crystal, system, method, remark, energy of the molecular precursor state relative to the gas-phase molecule plus the empty glass [eV]
bond-switching model of amorphous SiO₂ at normal density, "reaction Si-O + H2 → Si-H + H-O of one molecule with one Si-O bond, at one Si–O–Si linkage of 143°, 1.64 Å breaking bond selected for a low-energy final state, target Si bonded to 4 O, leaving O to 2 Si", r²SCAN on r²SCAN+rVV10 geometries, not checked against measurements; the glass is a bond-switching model, -0.04